* low-density a-InGaZnO$_{4}$ model with ρ = 4.75 g·cm⁻³, In atom (neighbours O at 2.05, 2.15, 2.15, 2.17 and 2.18 Å; nearest metal Ga at 3.07 Å; 3.03 Å from the defect) at an O vacancy holding one H (charge 0; as H on metal; the missing O was bonded to 2 In, 1 Ga and 1 Zn; nearest metals Zn at 2.0 Å, Ga at 2.2 Å, In at 2.6 Å, In at 2.9 Å and Ga at 3.2 Å): r2SCAN (remark: a learned potential made the glass; this form is never the stable one in HSE06) s-channel spin population in the atom's projector augmented-wave sphere 0.002 electrons, l = 1 projected spin population in the atom's PAW augmentation sphere -0.001 electrons, on-site d spin population (PAW sphere) 0.000 electrons